Simulation summary

protonolysis reaction TaH(CH₃)₃Cl(g) + H₂(g) → TaH₂(CH₃)₃(g) + HCl(g); ωB97X-D3(BJ); Ta-H bond length in the first product (bond formed by the reaction) 1.77 angstrom; Ta–H Mayer bond order in the first product (new bond) 0.97; Hirshfeld atomic charge of tantalum in product 1 0.64 e; length of the new hydrogen–chlorine bond in the second reaction product 1.28 angstrom; MBO of the newly formed H–Cl bond in product 2 0.99
the transition state of the gas-phase silylation TaH3Cp2 + Si2H6 → TaH2(SiH3)Cp2 + SiH4, singlet path; ωB97X-D3(BJ); breaking tantalum–hydrogen bond distance 1.77 angstrom; Mayer bond order for the Ta-H bond being cleaved 0.67; length of the Si-Si bond being cleaved 2.43 angstrom; Mayer bond order of the breaking Si-Si bond 0.78; incipient Ta–Si bond distance 3.06 angstrom; Mayer's bond order for the nascent tantalum-silicon bond 0.34
transition state of the gas-phase insertion TaH3Cp2 + GeH2 → TaH2(GeH3)Cp2, on the singlet potential energy surface; ωB97X-D3(BJ); breaking tantalum–hydrogen bond distance 1.88 angstrom; Mayer bond order for the Ta-H bond being cleaved 0.50; incipient Ta–Ge bond distance 2.98 angstrom; Mayer's bond order for the nascent tantalum-germanium bond 0.65; incipient Ge–H bond distance 1.72 angstrom; Mayer's bond order for the nascent germanium-hydrogen bond 0.45
the reactant complex of the gas-phase protolysis TaH2Cp2Cl + HCl → TaHCp2Cl2 + H2, singlet; ωB97X-D3(BJ); d(Ta–H) for the bond broken by the reaction 1.75 angstrom; Mayer bond order of the reaction's scissile Ta–H bond 0.92; d(H–Cl) for the bond broken by the reaction 1.31 angstrom; Mayer bond order of the reaction's scissile H–Cl bond 0.90; d(Ta–Cl) for the bond formed by the reaction 4.50 angstrom; Mayer bond order of the Ta–Cl bond formed in the reaction 0.00
transition state of the gas-phase protolysis TaH2(NH2)Cp2 + NH3 → TaH(NH2)2Cp2 + H2, on the singlet potential energy surface; ωB97X-D3(BJ); breaking tantalum–hydrogen bond distance 2.01 angstrom; Mayer bond order for the Ta-H bond being cleaved 0.42; breaking hydrogen–nitrogen bond distance 1.51 angstrom; Mayer bond order for the H-N bond being cleaved 0.20; incipient Ta–N bond distance 2.16 angstrom; Mayer's bond order for the nascent tantalum-nitrogen bond 0.77
protonolysis reaction TaHF₄(g) + H₂(g) → TaH₂F₃(g) + HF(g); ωB97X-D3(BJ); Ta-H bond length in the first product (bond formed by the reaction) 1.75 angstrom; Ta–H Mayer bond order in the first product (new bond) 0.97; Hirshfeld atomic charge of tantalum in product 1 0.84 e; length of the new hydrogen–fluorine bond in the second reaction product 0.93 angstrom; MBO of the newly formed H–F bond in product 2 0.97